DFT results

According to GGA-PBEsol, CsScTe2 [P63/mmc] has a Debye temperature (elastic) of 191.4 K. At the MACE-MPA-0 (machine-learned potential) level, HfSi (hafnium monosilicide) [Fm-3m, #225] shows a Debye temperature (elastic) of 293.1 K. According to SOGGA, VRhTe [F-43m] has a Debye temperature (elastic) of 227.8 K. At the HSE level, intermetallic ZnAu [P4/mmm, #123] (constrained to the TaAu lattice) shows a Debye temperature (elastic) of 136.0 K.